First-principles data

Q: What does rVV10 give for an I atom occupying a S lattice site ($\mathrm{I_{S}}$) in 1T-tantalum disulfide (x_I = 5.56%)?
A: The density of states N(E) averaged over approximately E$_{F}$ ± 0.4 eV is 0.350 states/eV per atom.

Q: What does r²SCAN+D3(BJ)-ATM give for a Hf atom occupying a Ti lattice site ($\mathrm{Hf_{Ti}}$) in 1T-titanium diselenide (substituted fraction x = 1/9)?
A: The density of states N(E) averaged over approximately E$_{F}$ ± 0.4 eV is 0.270 states/eV per atom.

Task: estimate the rev-vdW-DF2 result for a neutral Ta-site vacancy ($\mathrm{V_{Ta}}$) (11-fold site) in Ta$_{5}$Al$_{3}$ in Fmmm (32-atom supercell).
Answer: density of states N(E) averaged over approximately E$_{F}$ ± 0.4 eV 0.567 states/eV per atom

Task: estimate the hybrid DFT (HSE06) result for Rb$_{2}$WClBr$_{5}$ in I4mm.
Answer: density of states N(E) averaged over approximately E$_{F}$ ± 0.4 eV 0.314 states/eV per atom

Q: What does HSE12s give for Fe substituting for Ti in TiS2 in I41/amd (1 in 8)?
A: The calculated electronic gap between occupied and empty levels is 0.000 eV, the net magnetic moment of the simulation cell (spin only) is 2.018 Bohr magnetons and the maximum site-projected spin moment is 2.899 Bohr magnetons.

Q: What does TM give for Ba$_{3}$In$_{2}$Bi$_{2}$Sb$_{2}$ in Cm?
A: The density of states N(E) averaged over approximately E$_{F}$ ± 0.4 eV is 0.236 states/eV per atom.

Task: estimate the mBEEF result for a neutral Ti-site vacancy ($\mathrm{V_{Ti}}$) (next to 6 N) in Ti$_{3}$TaC$_{2}$N$_{2}$ in R-3m (32-atom supercell).
Answer: density of states N(E) averaged over approximately E$_{F}$ ± 0.4 eV 0.277 states/eV per atom

Task: estimate the r²SCAN+rVV10 result for CuNiO2 in I4122.
Answer: volume 10.1 Å³/atom

Q: What does DFT (PBEsol) give for the Fe$_{2}$Co$_{2}$Ni(110) surface in I4mm (5.2 Å thick layer)?
A: The density of states N(E) averaged over approximately E$_{F}$ ± 0.2 eV is 1.235 states/eV per atom, the spin polarisation near the Fermi level is -70.05 % and the maximum site-projected spin moment is 2.908 Bohr magnetons.

Q: What does HISS give for Bi3SbS2Se4 in Pm (remark: doubtful: it includes the strain energy of another functional's geometry)?
A: The mixing energy relative to Bi$_{2}$SSe$_{2}$ and Sb$_{2}$SSe$_{2}$ in the R-3m structure is -2.781 meV per atom.

Task: estimate the hybrid DFT (HSE06) result for TaNbMo$_{10}$ in C2/m.
Answer: E$_{f}$ -0.08 eV atom⁻¹

Q: What does optB88-vdW give for a Ga atom occupying a Zn lattice site ($\mathrm{Ga_{Zn}}$) (site 1 of 2) in MgZn$_{4}$O$_{5}$ in Immm (substituted fraction x = 1/20)?
A: The calculated width of the largest electronic gap close to E$_{F}$ is 1.279 eV and the calculated electronic gap between occupied and empty levels is 0.000 eV.
In experiments on Zn0.8Mg0.2O (alloy, wurtzite, P63mc), the optical gap is 3.75 eV (film, 300 K, nominal composition, Mg fraction 0.1725 by EDX, Tauc plot of absorption).

Q: What does optB88-vdW give for a neutral S self-interstitial ($\mathrm{S_{i}}$) in iron indium sulfide in I-42m (35-atom supercell)?
A: The net magnetic moment of the simulation cell (spin only) is 20 Bohr magnetons and the maximum site-projected spin moment is 3.308 Bohr magnetons.

Q: What does optB88-vdW give for an Y atom occupying a La lattice site ($\mathrm{Y_{La}}$) in La$_{2}$PbI$_{2}$ in P-3m1 (substituted fraction x = 1/14)?
A: The substitutional energy is 0.18 eV.

Task: estimate the r²SCAN+rVV10 result for the Pd$_{2}$NiAu(11-20) surface in R-3m (6.9 Å thick layer) (remark: doubtful: it includes the strain energy of another functional's geometry).
Answer: surface energy σ 1.98 J/m^2

Q: What does hybrid DFT (HSE06) give for a Ni atom occupying a vanadium lattice site ($\mathrm{Ni_{V}}$) in Ti$_{2}$VCN$_{2}$ in I4/mmm (substituted fraction x = 1/5) (remark: doubtful)?
A: The density of states N(E) averaged over approximately E$_{F}$ ± 0.4 eV is 0.238 states/eV per atom.

Q: What does OFR2 give for a neutral Se antisite on the Pb site ($\mathrm{Se_{Pb}}$) (site 4 of 4) in Pb$_{7}$S$_{4}$Se$_{3}$ in C2/m (42-atom simulation cell, with respect to the elemental phases) (remark: doubtful: it includes the strain energy of another functional's geometry)?
A: The formation energy is 2.40 eV.

Task: estimate the DFT (r2SCAN) result for a substitutional Co dopant ($\mathrm{Co_{Rh}}$) in rhodium (substituted fraction x = 1/27).
Answer: substitutional energy 0.23 eV

Q: What does DFT (r2SCAN) give for a slab model of the (001) surface of Fe$_{2}$PdNi$_{6}$ (roughly 7 angstroms thick, using the ordered phase's crystallographic axes, outermost nickel atoms replaced by manganese)?
A: The density of states N(E) averaged over approximately E$_{F}$ ± 0.2 eV is 0.596 states/eV per atom, the spin polarisation near the Fermi level is -48.23 % and the maximum site-projected spin moment is 4.086 Bohr magnetons.

Q: What does r²SCAN+D3(BJ)-ATM give for Rb$_{2}$K$_{4}$Tl$_{2}$SeCl$_{7}$ in C2/m (near configuration) (remark: doubtful: it includes the strain energy of another functional's geometry)?
A: The pair interaction energy (negative = attractive) is -0.619 eV.

Task: estimate the DFT (r2SCAN) result for Ge3Sn3Si2 in Cm.
Answer: calculated energy gap 0.33 eV

Task: estimate the PBEsol+DMFT result for Mg substituting for In in Zr6CoIn2 in P-62m (25% Mg).
Answer: largest long-lived d-shell local moment in the paramagnetic state 0.104 Bohr magnetons and maximum short-time (τ = 0) d-shell moment 1.446 Bohr magnetons

Q: What does r²SCAN+D3(BJ)-ATM give for the TaVGe(010) surface in Pnma (3.4 Å thick layer)?
A: The surface energy σ is 2.76 J/m^2.

Task: estimate the DFT (PBEsol) result for a Br atom occupying a Se lattice site ($\mathrm{Br_{Se}}$) in a sheet of Ge$_{2}$SeTe (with 11.1% bromine and +0.75% equibiaxial strain in the sheet plane).
Answer: calculated width of the largest electronic gap close to E$_{F}$ 0.660 eV and calculated electronic gap between occupied and empty levels 0.000 eV

Task: estimate the DFT (r2SCAN) result for Al substituting for In (site 2 of 4) in In4NAs3 in P21 (1 in 16).
Answer: a 7.098 angstrom, b-axis length 7.055 angstrom, c lattice constant 7.157 angstrom, average bond length at the dopant site (2 nearest neighbors) 1.973 angstrom and atomic volume change ΔΩ/Ω$_{0}$ -1.430 %

Q: What does PET-OMat-S (machine-learned potential) give for CaCu$_{4}$P$_{2}$ in P2/m?
A: The volume is 14.5 Å³/atom.

Q: What does HSE06+D3(BJ) give for a nanosheet of PtSn$_{2}$Nb$_{2}$S$_{10}$ in Cm (2 layers thick) (remark: doubtful)?
A: The electron affinity χ is 5.65 eV.

Q: What does DFT (r2SCAN) give for EuIrPt in Imma?
A: The density of states N(E) averaged over approximately E$_{F}$ ± 0.4 eV is 2.350 states/eV per atom, the spin polarisation near the Fermi level is 82.26 %, the maximum site-projected spin moment is 6.446 Bohr magnetons and the mixing energy relative to EuPt$_{2}$ and EuIr$_{2}$ in the Fd-3m structure is 10.41 meV per atom.

Task: estimate the DFT (r2SCAN) result for a Pd atom occupying a Pt lattice site ($\mathrm{Pd_{Pt}}$) in RuPt in C2/m (substituted fraction x = 1/18).
Answer: a 4.708 angstrom, b-axis length 2.720 angstrom, c lattice constant 9.148 angstrom, average bond length at the dopant site (12 nearest neighbors) 2.771 angstrom and atomic volume change ΔΩ/Ω$_{0}$ -0.107 %

Task: estimate the DFT (PBEsol) result for ordered CuIn0.25Ga0.25Al0.5S2 in Amm2.
Answer: volume 18.7 Å³/atom

Task: estimate the TASK result for Bi substituting for Sn (6-fold site) in Sn4SbP2 in R-3m (1 in 16).
Answer: density of states N(E) averaged over approximately E$_{F}$ ± 0.4 eV 0.257 states/eV per atom

Q: What does DFT (PBEsol) give for K2Cr3O10 in P21/c?
A: The calculated width of the largest electronic gap close to E$_{F}$ is 1.984 eV and the calculated electronic gap between occupied and empty levels is 1.984 eV.